crystal & case & theory & remark & result \\
\hline
otherwise H-passivated Si(001)-2×1 surface with rebonded SB steps & reaction AsH2* + H* → AsH* + H2(g) (elimination from an adsorbed fragment; the group's H leaves with the other site's H) at two neighbouring rebonded atoms at a step's foot (Si-AsH2 and Si-H), slab model with a 4.73 nm² lateral cell & r2SCAN+rVV10 & its electronic state is in doubt; the path's product lies well above the lowest & ZPE correction to the reaction energy, with separated products as the final state -0.18 eV \\
clean Si(001)-2×1 & reaction H2O(g) → OH* + H* (dissociative adsorption) at neighbouring atoms of two dimers in one row (bare Ge and bare Ge), 2.36 nm² cell & r2SCAN+rVV10 & a state with two lone dangling bonds may have a lower, spin-polarized form & ZPE contribution to the overall reaction energy, from the separated reactants to the product 0.00 eV \\